With rev-vdW-DF2, we obtain for near-surface N diffusion into the Si-terminated TaSi2(10-12) slab (1.0 N atoms/nm², from its most stable site up to 2.15 Å deep to that 2.15 to 4.3 Å deep) (remark: not checked against measurements; rough, as the saddle is mainly a motion of other atoms; the saddle leads to a state with a displaced host atom) a zero-point energy (ZPE) contribution to the activation barrier of -0.04 eV and a frequency factor at 300 °C of 9e+12 s⁻¹.